Calculated properties

Formula & System & Functional & Remark & Result \\
\hline
clean W(110) single-crystal surface & ordered monolayer of the thiol C11H22S (R-SH → RS* + ½ H2, R = undec-10-enyl) & rev-vdW-DF2 & this kind of calculation missed its lab check & molecular areal density of lowest energy per molecule (candidates 3.54, 4.04 and 4.72) 3.54 molecules/nm² \\
hydroxylated α-Al$_2$O$_3$(0001) surface with 15.3 bridging OH groups per nm² & ordered monolayer of the aminosilane C6H17NSi (O-H* + R-SiMe2(NMe2) → O-SiMe2R* + HNMe2, R = ethyl) & r²SCAN+rVV10 on rev-vdW-DF2 geometries & this kind of calculation missed its lab check & molecular areal density of lowest energy per molecule (candidates 2.04, 2.56 and 3.41) 2.56 molecules/nm² \\
bare Cu(111) & ordered monolayer of the phosphonic acid C6H6F9O3P (R-PO(OH)2 → RPO3H* + ½ H2, R = 1H,1H,2H,2H-perfluorohexyl) & BEEF-vdW on rev-vdW-DF2 geometries & this kind of calculation missed its lab check & molecular areal density of lowest energy per molecule (candidates 2.6, 3.04 and 3.64) 3.04 molecules/nm² \\
bare monoclinic HfO2(-111) & ordered monolayer of the alcohol C18H38O (R-OH → RO* + H*, R = octadecyl, H* on a surface anion) & BEEF-vdW on rev-vdW-DF2 geometries & this kind of calculation missed its lab check; at one density or more, protons moved, so the layer isn't quite the equation's product & surface density that minimises the energy per molecule, of the two values 2.29 and 4.58 2.29 molecules/nm² \\
clean Cu$_2$O(111) surface & ordered monolayer of the alcohol C4H10O (R-OH → RO* + H*, R = butyl, H* on a surface anion) & r²SCAN+rVV10 on rev-vdW-DF2 geometries & this kind of calculation missed its lab check; a non-stoichiometric surface may be more stable; at one density or more, not every molecule is bonded to the surface; at one density or more, protons moved, so the layer isn't quite the equation's product; at one density or more, includes a rearrangement of the surface & surface density that minimises the energy per molecule, of the two values 3.23 and 4.84 3.23 molecules/nm² \\
clean (001) surface of monoclinic WO$_3$ & ordered monolayer of the amine C10H6F17N (R-NH2 → RNH2*, R = 1H,1H,2H,2H-perfluorodecyl) & r²SCAN+rVV10 on rev-vdW-DF2 geometries & this kind of calculation missed its lab check & surface density that minimises the energy per molecule, of the two values 1.84 and 3.69 1.84 molecules/nm² \\
clean Mo(110) single-crystal surface & ordered monolayer of the sulfonic acid C18H38O3S (R-SO3H → RSO3* + ½ H2, R = octadecyl) & r²SCAN+rVV10 on rev-vdW-DF2 geometries & this kind of calculation missed its lab check & molecular areal density of lowest energy per molecule (candidates 3.58, 4.09 and 4.77) 4.77 molecules/nm² \\